{"compound": "La6RhZn2", "space_group": "P-62m", "system": "neutral O at an interstitial site, supercell size: 27 atoms", "method": "hybrid DFT (HSE06)", "mean density of states in a window of roughly ±0.4 eV centred on EF [states/eV per atom]": 0.888}
{"compound": "Ba2Rh3IrSn4", "space_group": "P-4m2", "method": "DFT (r2SCAN)", "mean density of states in a window of roughly ±0.4 eV centred on EF [states/eV per atom]": 0.598}
{"compound": "Ge6C", "space_group": "R3m", "system": "neutral Ge vacancy (site 4 of 12), 42-atom cell", "method": "DFT-PBEsol", "mean density of states in a window of roughly ±0.4 eV centred on EF [states/eV per atom]": 0.203}
{"compound": "Ti4InC2P", "space_group": "P-6m2", "system": "Ti-site Ta (site 2 of 2), substitution level 1/16", "method": "DFT-PBEsol", "mean density of states in a window of roughly ±0.4 eV centred on EF [states/eV per atom]": 0.459}
{"compound": "MgScIrNi", "space_group": "F-43m", "system": "Ir-site Pt, substitution level 1/8", "method": "hybrid DFT (HSE06)", "mean density of states in a window of roughly ±0.4 eV centred on EF [states/eV per atom]": 0.349}
{"compound": "Fe3Co2PtNi6", "space_group": "Pmm2", "system": "neutral Fe-on-Pt antisite, 48-atom cell", "method": "DFT (r2SCAN)", "mean density of states in a window of roughly ±0.4 eV centred on EF [states/eV per atom]": 0.551, "spin polarization P close to the Fermi level [%]": -50.73, "total spin magnetic moment of the cell [μB]": 71.57, "largest local spin magnetic moment μ_spin [μB]": 3.196}
{"compound": "AgGeSiP3", "space_group": "Cm", "method": "DFT (r2SCAN)", "mean density of states in a window of roughly ±0.4 eV centred on EF [states/eV per atom]": 0.097}
{"compound": "Sr2AgGe2", "space_group": "C2/m", "system": "neutral native Ge interstitial, supercell size: 30 atoms", "method": "DFT (r2SCAN)", "mean density of states in a window of roughly ±0.4 eV centred on EF [states/eV per atom]": 0.315}
{"compound": "L12 Ni3Ge", "space_group": "Pm-3m", "system": "Ge-site Mn, substitution level 1/8", "method": "BEEF-vdW", "mean density of states in a window of roughly ±0.4 eV centred on EF [states/eV per atom]": 0.814, "spin polarization P close to the Fermi level [%]": -1.94, "total spin magnetic moment of the cell [μB]": 5.931, "largest local spin magnetic moment μ_spin [μB]": 3.342}
{"compound": "BaMg6Ga4", "space_group": "P-6m2", "system": "neutral antisite Mg on the Ga sublattice (9-fold site), supercell size: 33 atoms", "method": "HSE12s", "mean density of states in a window of roughly ±0.4 eV centred on EF [states/eV per atom]": 0.297}
{"compound": "PuNi5", "space_group": "P6/mmm", "method": "DFT-PBEsol", "mean density of states in a window of roughly ±0.4 eV centred on EF [states/eV per atom]": 1.898, "spin polarization P close to the Fermi level [%]": 71.04, "largest local spin magnetic moment μ_spin [μB]": 4.461}
{"compound": "D022 VPt3", "system": "vanadium-site Si, substitution level 1/8", "method": "DFT-PBEsol", "mean density of states in a window of roughly ±0.4 eV centred on EF [states/eV per atom]": 0.903, "spin polarization P close to the Fermi level [%]": 12.81, "total spin magnetic moment of the cell [μB]": 2.676, "largest local spin magnetic moment μ_spin [μB]": 0.519}
{"compound": "SnGe9", "space_group": "I-4m2", "system": "neutral Ge vacancy (site 5 of 5), supercell size: 30 atoms", "method": "DFT (LDA)", "mean density of states in a window of roughly ±0.4 eV centred on EF [states/eV per atom]": 0.197}
{"compound": "ZrFePd4", "space_group": "F-43m", "method": "DFT (LDA)", "mean density of states in a window of roughly ±0.4 eV centred on EF [states/eV per atom]": 1.095, "spin polarization P close to the Fermi level [%]": -60.33, "largest local spin magnetic moment μ_spin [μB]": 3.146}
{"compound": "Sr4SbP2", "space_group": "I-42d", "system": "Sb-site As, substitution level 1/4", "method": "DFT (r2SCAN)", "mean density of states in a window of roughly ±0.4 eV centred on EF [states/eV per atom]": 0.785}
{"compound": "L12 Ni3Sn", "space_group": "Pm-3m", "system": "Y substituting for Sn, 1 in 8", "method": "OFR2", "mean density of states in a window of roughly ±0.4 eV centred on EF [states/eV per atom]": 0.856}
{"compound": "MnInSn", "space_group": "P4/mbm", "method": "DFT (r2SCAN)", "mean density of states in a window of roughly ±0.4 eV centred on EF [states/eV per atom]": 0.572, "spin polarization P close to the Fermi level [%]": -32.04, "largest local spin magnetic moment μ_spin [μB]": 3.026}
{"compound": "1T-niobium disulphide", "space_group": "P-3m1", "method": "HISS", "mean density of states in a window of roughly ±0.4 eV centred on EF [states/eV per atom]": 0.435}
{"compound": "Cs3PtO4", "space_group": "I4/mmm", "system": "O-site Se, substitution level 1/16", "method": "DFT (r2SCAN)", "mean density of states in a window of roughly ±0.4 eV centred on EF [states/eV per atom]": 0.948}
{"compound": "V7Al", "space_group": "Cmmm", "method": "DFT-PBEsol", "mean density of states in a window of roughly ±0.4 eV centred on EF [states/eV per atom]": 1.217}
{"compound": "La2BiO2", "space_group": "I4/mmm", "system": "Ca substituting for Bi, 1 in 5", "method": "vdW-DF", "mean density of states in a window of roughly ±0.4 eV centred on EF [states/eV per atom]": 0.115}
{"compound": "Ta3V3Rh2", "space_group": "R32", "method": "HISS", "remark": "doubtful: the average over energy may be far from the value at the Fermi level itself, and can even change the other way", "mean density of states in a window of roughly ±0.4 eV centred on EF [states/eV per atom]": 0.389}
{"compound": "marcasite-type ruthenium dinitride", "system": "Ru-site Bi, substitution level 1/8", "method": "r2SCAN+SOC", "mean density of states in a window of roughly ±0.4 eV centred on EF [states/eV per atom]": 0.362}
{"compound": "SmRh", "space_group": "Pm-3m", "method": "hybrid DFT (HSE06)", "mean density of states in a window of roughly ±0.4 eV centred on EF [states/eV per atom]": 1.590, "spin polarization P close to the Fermi level [%]": 80.20, "largest local spin magnetic moment μ_spin [μB]": 5.771}
{"compound": "Ti2PdNiSi4", "space_group": "Pm", "system": "Ti-site W (7-fold site), substitution level 1/8", "method": "optPBE-vdW", "mean density of states in a window of roughly ±0.4 eV centred on EF [states/eV per atom]": 0.460}
{"compound": "CrZrCN", "space_group": "R3m", "system": "neutral N vacancy, supercell size: 28 atoms", "method": "DFT (r2SCAN)", "remark": "not the ground state", "mean density of states in a window of roughly ±0.4 eV centred on EF [states/eV per atom]": 0.288, "spin polarization P close to the Fermi level [%]": 33.11, "total spin magnetic moment of the cell [μB]": 19.03, "largest local spin magnetic moment μ_spin [μB]": 2.523}
{"compound": "SrPdAuGa2", "space_group": "Cmme", "system": "Cu substituting for Pd, 1 in 6", "method": "HSE12s", "mean density of states in a window of roughly ±0.4 eV centred on EF [states/eV per atom]": 0.398}
{"compound": "anti-CdI2-type dititanium monoxide", "system": "O-site N, 25% N-doped", "method": "HISS", "mean density of states in a window of roughly ±0.4 eV centred on EF [states/eV per atom]": 0.213}
{"compound": "Ba2SrGa", "space_group": "P4/mmm", "system": "Ba-site La, substitution level 1/16", "method": "hybrid DFT (HSE06)", "mean density of states in a window of roughly ±0.4 eV centred on EF [states/eV per atom]": 0.789}
{"compound": "Co2Ni2Ge3Si5", "space_group": "Cm", "method": "DFT-PBEsol", "mean density of states in a window of roughly ±0.4 eV centred on EF [states/eV per atom]": 0.244, "Hill-averaged shear modulus GH [GPa]": 65.30, "Young's modulus (Voigt–Reuss–Hill average) [GPa]": 172.3, "Hill-averaged Poisson ratio": 0.319}
{"compound": "Au7In6Sn2", "space_group": "R3", "system": "Ga substituting for In (11-fold site), 1 in 12", "method": "DFT (LDA)", "mean density of states in a window of roughly ±0.4 eV centred on EF [states/eV per atom]": 0.386}
{"compound": "LaTa6Sn6", "space_group": "P6/mmm", "system": "neutral Ta vacancy, supercell size: 26 atoms", "method": "vdW-DF3-opt2", "mean density of states in a window of roughly ±0.4 eV centred on EF [states/eV per atom]": 0.532}